- SmB₅C in P4mm: SevenNet-l3i5 (machine-learned potential) lowest optical phonon at the zone centre (negative if imaginary) 111.6 cm⁻¹
- SrSiF in R-3m: DFT (PBEsol) lowest optical phonon at the zone centre (negative if imaginary) 91.63 cm⁻¹